RuWO$_{4}$ [Cmmm], (100) surface plane, 13.6 Å thick film by DFT-PBE => average DOS within approximately ±0.2 eV of the Fermi level 0.591 states/eV per atom
WSi2, (101) film, about 9 Å thick by DFT-PBEsol => average DOS within approximately ±0.2 eV of the Fermi level 0.443 states/eV per atom
1T-VTe$_{2}$ by rev-vdW-DF2 => average DOS within approximately ±0.2 eV of the Fermi level 0.741 states/eV per atom, avg. Fermi velocity v$_{F}$ 2.862 10⁵ m/s, spin polarization near the Fermi level 6.48 %, maximum spin magnetic moment on a single atom 0.788 μ_B
HfZr2TiN2 [Amm2], (010) surface, 15.4 Å film by vdW-DF-C09 => average DOS within approximately ±0.2 eV of the Fermi level 0.739 states/eV per atom
ordered ZrS$_{0.5}$SeTe$_{0.5}$ [Pm] by DFT (LDA) (remark: doubtful) => average DOS within approximately ±0.2 eV of the Fermi level 0.166 states/eV per atom
φ-In$_{2}$Ag [I4/mcm] by PW91 => average DOS within approximately ±0.2 eV of the Fermi level 0.412 states/eV per atom
CoRuSi$_{2}$ [P4/mmm], (110) surface plane, 8.1 Å thick film by DFT-PBEsol => average DOS within approximately ±0.2 eV of the Fermi level 0.393 states/eV per atom
VZrC$_{2}$ [P4/mmm], (110) surface plane, 8.9 Å thick film by DFT-PBEsol => average DOS within approximately ±0.2 eV of the Fermi level 0.364 states/eV per atom
MoB$_{4}$ [Immm], (110) surface plane, 7.6 Å thick film by rev-vdW-DF2 => average DOS within approximately ±0.2 eV of the Fermi level 0.269 states/eV per atom
In$_{3}$Ag$_{5}$ [P$\bar{3}$m1], (11$\bar{2}$0) surface plane, 6.2 Å thick film by DFT (LDA) (remark: doubtful) => average DOS within approximately ±0.2 eV of the Fermi level 0.355 states/eV per atom
fluorite-type Al2Cu [Fm-3m], (110) surface, 10.1 Å film by PBEsol+D3 (remark: doubtful) => average DOS within approximately ±0.2 eV of the Fermi level 0.323 states/eV per atom
TaVO$_{4}$ [Cmmm], (010) surface plane, 13.5 Å thick film by DFT-PBE => average DOS within approximately ±0.2 eV of the Fermi level 0.532 states/eV per atom, spin polarization near the Fermi level 98.85 %, maximum spin magnetic moment on a single atom 1.740 μ_B
NiTeSe [P3m1], (11$\bar{2}$0) surface plane, 5.6 Å thick film by WC => average DOS within approximately ±0.2 eV of the Fermi level 0.769 states/eV per atom
ordered In$_{0.75}$Ga$_{0.25}$Te [P$\bar{1}$] by rev-vdW-DF2 => average DOS within approximately ±0.2 eV of the Fermi level 0.428 states/eV per atom
beta-MnB by DFT-PBE => average DOS within approximately ±0.2 eV of the Fermi level 0.516 states/eV per atom, spin polarization near the Fermi level 28.92 %, maximum spin magnetic moment on a single atom 1.895 μ_B
HfSTe [P3m1], sheet, 4 layers by PBE+D3(BJ) (remark: doubtful: the differences between the cells may be largely numerical noise or rounding) => average DOS within approximately ±0.2 eV of the Fermi level 0.220 states/eV per atom
TiS$_{2}$ [P$\bar{3}$m1] by PBE+D3(BJ) (remark: doubtful: the average over energy may be far from the value at the Fermi level itself, and can even change the other way) => average DOS within approximately ±0.2 eV of the Fermi level 0.178 states/eV per atom
VNb, slab model of the (010) surface, film thickness ~14 Å, {110}-oriented with respect to the parent cubic axes, Cr in place of the outermost V by DFT-PBE => average DOS within approximately ±0.2 eV of the Fermi level 1.407 states/eV per atom, spin polarization near the Fermi level 0.74 %, maximum spin magnetic moment on a single atom 0.891 μ_B
Ga$_{2}$ZrSc [Pmmm] by DFT-r2SCAN => average DOS within approximately ±0.2 eV of the Fermi level 0.739 states/eV per atom, avg. Fermi velocity v$_{F}$ 3.719 10⁵ m/s
GaTi$_{2}$ [P6$_{3}$/mmc] by DFT-PBE => average DOS within approximately ±0.2 eV of the Fermi level 1.191 states/eV per atom
PdCo$_{3}$ [Imm2] by DFT-PBE => average DOS within approximately ±0.2 eV of the Fermi level 0.908 states/eV per atom, avg. Fermi velocity v$_{F}$ 3.348 10⁵ m/s, spin polarization near the Fermi level -69.83 %, maximum spin magnetic moment on a single atom 1.759 μ_B
MoWTa [Fmm2], (100) surface plane, 7.9 Å thick film by DFT-r2SCAN => average DOS within approximately ±0.2 eV of the Fermi level 0.914 states/eV per atom
Li2FeNiO4 [I-4m2] by DFT (LDA) => average DOS within approximately ±0.2 eV of the Fermi level 0.691 states/eV per atom, spin polarization near the Fermi level -57.64 %, maximum spin magnetic moment on a single atom 2.132 μ_B
Co [Fm$\bar{3}$m], (110) surface plane, 7.5 Å thick film by DFT (LDA) => average DOS within approximately ±0.2 eV of the Fermi level 1.161 states/eV per atom, spin polarization near the Fermi level -74.15 %, maximum spin magnetic moment on a single atom 1.831 μ_B